First-principles data

- AgCuNa₁₀As₄ in No. 10: DFT-r2SCAN enthalpy of formation -0.49 eV/atom